First-principles data

AlPt4Tm (I4/mmm, no. 139) by r2SCAN (remark: 4f moments left out) => net spin moment 0.00 μ_B/atom
PbRuSrH6 (F-43m, no. 216) by r2SCAN => net spin moment 0.00 μ_B/atom